Computed values

With ωB97M-V/SMD//B3LYP-D4, we obtain for aqueous etching of the Si-C bond of Si(OH)F₂-CH₂SiH₃, a cluster model of SiC or SiCO, by a pair of HF molecules (with 3 extra water molecules treated explicitly, 1 mol L⁻¹ preassembled etchant, via an associative pathway) (remark: this method missed its lab check) a ΔE_elec of the product complex vs. separated reactants of -151.3 kJ mol⁻¹.
Calculations on the Os_{Zr} defect in monoclinic ZrO₂ (charge +1, spin 3/2, about C1 symmetry, nucleus: O with 1 Os at 2.03 Å and 3 Zr at 2.19 to 2.35 Å, 2.03 Å from the atom with the most spin) with HSE06 yield a ¹⁷O A_iso of -3.75 MHz, a ¹⁷O anisotropic hfi parameter (A∥ − a)/2 of 3.02 MHz, an e²qQ/h for ¹⁷O of -3.39 MHz, a nuclear quadrupole coupling asymmetry η of 0.12, a Voronoi atomic spin population ρ of 0.096 electrons and a s contribution to the site's PAW-sphere spin magnetisation of 0.002 electrons.
With HSE06, we obtain for the Ag_{Pb} defect in tetragonal PbTiO₃ [#99] (remark: this charge state isn't settled) a d_min(Ag–O), q = +1 of 1.96 Å, an Ag off-site displacement, q = +1 of 1.28 Å, a d_min(Ag–O), q = -1 of 2.58 Å and an Ag off-site displacement, q = -1 of 0.04 Å.
With DD-PBE0 on HSE06 geometries, we obtain for V_{Al}-Zr_{Al} in wurtzite AlN (charge state 0, S = 1, approximately Cs symmetry) a total net spin on aluminum atoms of 0.02 electrons, a total net spin on nitrogen atoms of 1.98 electrons and a total net spin on zirconium atoms of 0.00 electrons.
Calculations on gaseous MoO2Cl2(thf) (name: dichlorodioxo(tetrahydrofuran)molybdenum) with binary-encounter-Bethe (BEB) theory on G0W0 levels//ωB97X-D3(BJ) (remark: not checked against measurements) yield a total electron-impact ionization cross section at 12 eV of 0.225 Å², a total electron-impact ionization cross section at 15 eV of 2.64 Å², a total electron-impact ionization cross section at 20 eV of 8.30 Å², a total electron-impact ionization cross section at 30 eV of 16.7 Å², a total electron-impact ionization cross section at 50 eV of 24.0 Å² and a total electron-impact ionization cross section at 70 eV of 26.0 Å².
With r2SCAN ΔSCF on r2SCAN+rVV10 geometries, we obtain for an O atom (bonded to H and C, and to In of the surface; donating an H bond to O) of intact adsorbed iPrOH on bare (111) slab of bixbyite-phase In₂O₃ (coverage 0.56 × 10¹⁴ cm⁻²) an O 1s binding energy (referenced to the vacuum level of the adsorbate-free surface, calibrated to one measured line) of 537.91 eV, an O 1s CLS relative to the substrate component of 2.97 eV, an O 1s CLS in the initial-state approximation, relative to the substrate peak of 1.41 eV and an O 1s XPS shift due to final-state effects, measured from the substrate's own peak of 1.56 eV.
Calculations on an In atom (bonded to 7 O at 2.09 to 2.50 Å) in amorphous phase of In-Ga-Zn-O with 4:1:1 cation stoichiometry (quenched structure 6, no defects) with r2SCAN (remark: such values missed their lab check, which had only other elements; a learned potential made the glass) yield a ¹¹⁵In quadrupolar coupling constant C_Q of -233 MHz and an asymmetry parameter of the nuclear quadrupole interaction of 0.50.
Calculations on the etch step (*Ge)2GeBr2 + HCl(g) → (*Ge)GeBr2Cl + *GeH (HCl breaking the Ge-Ge back bond; once the site has reacted with 1 Br2) on Ge(111) terminated with one Br per outermost Ge atom (periodic surface cell, 1.25 nm² in area) with HSE06-D3(BJ)//r2SCAN+rVV10 (remark: r2SCAN+rVV10 missed its lab check on barriers; a barrierless path may exist; a higher saddle may lie on the way; an adsorbed atom starts beneath the surface; includes the strain of a crowded layer; other bonds change too; the path was followed in a higher electronic state; the saddle covers only a later part of the step) yield an E_a from the initial state of the path of 1.08 eV and an apparent activation barrier relative to the separated reactants of -0.56 eV.